Calculated properties

SeF (P1) by r2SCAN+rVV10 shifted to the HSE06 gap → RI (long-wavelength limit) 2.18, ε∞ 4.77, 589 nm refractive index 2.39, birefringence in the long-wavelength limit 0.481, birefringence at 589 nm 0.648, direct-transition absorption onset at α = 1 × 10⁴ cm⁻¹ 2.52 eV
KLiUBr₆ (P3̄1c, no. 163) by r2SCAN+U shifted to the HSE06 gap → RI (long-wavelength limit) 1.75, ε∞ 3.05, 589 nm refractive index 1.79, birefringence in the long-wavelength limit 0.019, birefringence at 589 nm 0.023, Vd 25